Computed values

Ti3Co3Ge2Si (space group P-62m), -2% uniaxial strain along [11-20] | GGA-PBEsol | mean transverse strain ε_trans 0.619 %
TaSn2SSe5 (space group P3m1), -1.5% biaxial strain in the (0001) plane | DFT-LDA | electronic DOS in a window of about ±0.2 eV centered on the Fermi energy 0.267 states/eV per atom
Au2SnSb (space group P4/mmm), -1.6% uniaxial strain along [110] | HSE | electronic DOS in a window of about ±0.2 eV centered on the Fermi energy 0.377 states/eV per atom | average electron speed at the Fermi level 12.53 10⁵ m/s
V3Nb3Ge2Si (space group P-62m) | r²SCAN | ρ_calc 7.296 g/cc | mean NN distance 2.550 Å | a-axis lattice constant 6.782 Å | unit cell dimension c 3.456 Å | ⟨dNN⟩ (V site, 12-fold coordination) 2.797 Å